Computed values

[r2SCAN+rVV10] EtSH adsorbed on Ge(111), with one H on each top Ge atom, undissociated, 0.80 molecules/nm²: closest nonbonded H···H contact between adsorbate and surface = 2.28 Å
[r2SCAN+rVV10] SiH3(NMe2) adsorbed on 4H-SiC(000-1), with one H on each top C atom, undissociated, 1.02 molecules/nm²: closest nonbonded H···H contact between adsorbate and surface = 2.23 Å